With MS0, we obtain for substitutional Br on the S site (Br_{S}) in cubic Pd3YS4 (Pm-3n, no. 223) (1 in 16) a density of states N(E) averaged over approximately EF ± 0.4 eV of 0.288 states/eV per atom.

Calculations on substitutional Pb on the Al site (Pb_{Al}) in Heusler AlCo2Ti (1 in 8) with GGA-PBEsol yield a density of states N(E) averaged over approximately EF ± 0.4 eV of 0.571 states/eV per atom, a spin polarisation near the Fermi level of 34.94 %, a total magnetic moment per cell of 8.854 Bohr magnetons and a maximum site-projected spin moment of 0.743 Bohr magnetons.

With r²SCAN, we obtain for TiAu4 (C2/m) a density of states N(E) averaged over approximately EF ± 0.4 eV of 0.692 states/eV per atom.

With r2SCAN+rVV10, we obtain for substitutional Hg on the Ga site (Hg_{Ga}) in rhombohedral GaMn3C (R-3m, no. 166) (1 in 7) a density of states N(E) averaged over approximately EF ± 0.4 eV of 0.458 states/eV per atom, a spin polarisation near the Fermi level of -30.16 %, a total magnetic moment per cell of 68.56 Bohr magnetons and a maximum site-projected spin moment of 3.179 Bohr magnetons.

With GGA-PBEsol, we obtain for tetragonal PdFeMn2Ti4 (I-4m2, no. 119) a density of states N(E) averaged over approximately EF ± 0.4 eV of 0.620 states/eV per atom and a Ti4Mn3Pd–Ti4Fe3Pd mixing energy (P4/mmm endmembers as reference) of -22.25 meV atom⁻¹.

With r²SCAN, we obtain for a neutral Ta-site vacancy (V_{Ta}) (site 2 of 2) in hexagonal InTa4C2P (P-6m2, no. 187) (32-atom cell) a density of states N(E) averaged over approximately EF ± 0.4 eV of 0.328 states/eV per atom.

Calculations on Zr6NbC7 (R-3m) with HSE yield a density of states N(E) averaged over approximately EF ± 0.4 eV of 0.159 states/eV per atom.

Calculations on a neutral C-site vacancy (V_{C}) (next to 3 Ta and 3 Ti) in trigonal Al2Ta5TiC4 (P-3m1, no. 164) (48-atom cell) with BEEF-vdW yield a density of states N(E) averaged over approximately EF ± 0.4 eV of 0.267 states/eV per atom.

Calculations on orthorhombic AuMgSr (Pnma, no. 62) with r²SCAN yield a density of states N(E) averaged over approximately EF ± 0.4 eV of 0.513 states/eV per atom.

With HSE, we obtain for tetragonal tungsten hemiboride (I4/mcm, no. 140) a density of states N(E) averaged over approximately EF ± 0.4 eV of 0.414 states/eV per atom.

With HSE, we obtain for monoclinic In6YLa5 (C2/m, no. 12) a density of states N(E) averaged over approximately EF ± 0.4 eV of 0.460 states/eV per atom.

Calculations on OsFeP2 (Pmc21) with GGA-PBEsol yield a density of states N(E) averaged over approximately EF ± 0.4 eV of 0.449 states/eV per atom, a VRH shear modulus G of 127.4 GPa, a Hill Young's modulus EH of 325.5 GPa, a highest phonon frequency at q = 0 for the cell used in the calculation of 481.4 cm⁻¹, a Poisson's ratio (Hill) of 0.277 and a longitudinal sound velocity vl (polycrystalline) of 6.283 km/s.

Calculations on substitutional Ni on the Co site (Ni_{Co}) in cubic CoRuV6 (Pm-3, no. 200) (1 in 4) with r²SCAN yield a density of states N(E) averaged over approximately EF ± 0.4 eV of 0.854 states/eV per atom.

With r²SCAN, we obtain for a neutral V vacancy in VCo6Ge (P4/mmm) (32-atom cell) (remark: doubtful) a density of states N(E) averaged over approximately EF ± 0.4 eV of 0.813 states/eV per atom, a spin polarisation near the Fermi level of -52.03 %, a total magnetic moment per cell of 34.56 Bohr magnetons and a maximum site-projected spin moment of 1.746 Bohr magnetons.

With HSE, we obtain for Mg3PtGa3Ge2 (P-62m) a density of states N(E) averaged over approximately EF ± 0.4 eV of 0.168 states/eV per atom.

Calculations on a neutral C-site vacancy (V_{C}) (site 2 of 2) in orthorhombic Ge3C2 (Imm2, no. 44) (30-atom cell) with HSE yield a density of states N(E) averaged over approximately EF ± 0.4 eV of 0.107 states/eV per atom.